Simulation summary

| crystal | symmetry | theory | result | expt. |
|---|---|---|---|---|
| Nb4AsN3 | C2 | DFT-r2SCAN | density 8.008 g/cm³; mean distance to the nearest neighbour 2.275 Å; lattice constant a 4.303 Å; lattice constant b 10.91 Å; lattice constant c 4.320 Å; β of the conventional cell 92.31 ° | - |
| CaSrSi4 | P2/c | DFT-r2SCAN | density 3.059 g/cm³; mean distance to the nearest neighbour 2.586 Å; lattice constant a 6.177 Å; lattice constant b 6.187 Å; lattice constant c 7.482 Å; β of the conventional cell 114.3 ° | CaSrSi4 (P-3m1): density = 2.93 g/cm³ (directly measured density) |
| tetragonal HfSrO3 | - | DFT-r2SCAN | density 7.678 g/cm³; mean distance to the nearest neighbour 2.179 Å; lattice constant a 5.733 Å; lattice constant c 8.267 Å; mean distance from Hf to its 6 nearest neighbours 2.068 Å | HfSrO3 (orthorhombic perovskite, Pnma): density = 7.6 g/cm³ |
| Y2Sc2In2GaN7 | Imm2 | DFT-PBEsol | density 6.411 g/cm³; mean distance to the nearest neighbour 2.252 Å; lattice constant a 3.264 Å; lattice constant b 4.683 Å; lattice constant c 22.54 Å; mean distance from In to its 6 nearest neighbours 2.318 Å | - |
| Au6AsPS6 | R3 | DFT-PBEsol | density 8.559 g/cm³; mean distance to the nearest neighbour 2.272 Å; lattice constant a 10.53 Å; lattice constant c 8.970 Å; mean distance from P to its 3 nearest neighbours 2.191 Å; mean distance from As to its 3 nearest neighbours 2.338 Å | - |
| Cu2Li3Cl5 | C2/m | DFT-PBEsol | density 2.826 g/cm³; mean distance to the nearest neighbour 2.306 Å; lattice constant a 12.86 Å; lattice constant b 3.954 Å; lattice constant c 8.999 Å; β of the conventional cell 123.4 ° | - |
| Ba2TiSnO6 | Fm-3m | DFT-PBEsol | density 6.672 g/cm³; mean distance to the nearest neighbour 2.166 Å; lattice constant a 8.117 Å; mean distance from Ba to its 12 nearest neighbours 2.870 Å | - |
| zinc-blende SiGe | - | DFT-PBE | density 3.808 g/cm³; mean distance to the nearest neighbour 2.425 Å; mean distance from Si to its 4 nearest neighbours 2.425 Å; mean distance from Ge to its 4 nearest neighbours 2.425 Å | - |
| YHf | C2/m | DFT-PBEsol | density 8.746 g/cm³; mean distance to the nearest neighbour 3.139 Å; lattice constant a 11.90 Å; lattice constant b 3.313 Å; lattice constant c 5.853 Å; β of the conventional cell 118.4 ° | - |
| Nb6AlAu | Pm-3 | DFT-PBEsol | density 9.440 g/cm³; mean distance to the nearest neighbour 2.649 Å; lattice constant a 5.161 Å; mean distance from Au to its 12 nearest neighbours 2.887 Å; mean distance from Al to its 12 nearest neighbours 2.883 Å | - |
| body-centered tetragonal In | - | DFT-PBE | density 6.929 g/cm³; mean distance to the nearest neighbour 3.353 Å | density = 7.31 g/cm³ (distorted ccp) |
| Mg3Sb2 | Pn-3m | DFT-r2SCAN | density 3.624 g/cm³; mean distance to the nearest neighbour 2.866 Å; lattice constant a 6.619 Å; mean distance from Sb to its 6 nearest neighbours 2.866 Å | Mg3Sb2 (hexagonal, P-3m1): density = 4 g/cm³ |